First-principles data

Q: What does PBEsol give for the Br adatom on the (111) surface of Cu (Fm$\bar{3}$m, cubic) (unreconstructed, with the A step (close-packed, with a square microfacet), on the vicinal (557) surface with terraces 12.4 Å wide, one Br per 7.6 Å of step, with Br at the step, in an hcp hollow, bonded to 2 Cu of the step's edge and 1 Cu of the terrace)?
A: The vertical position with respect to the bulk-terminated step edge (positive upward) is 1.89 Å, the in-plane offset Δx from the unrelaxed step edge in the step-down direction is -0.41 Å and the shortest Br-Cu interatomic distance is 2.40 Å.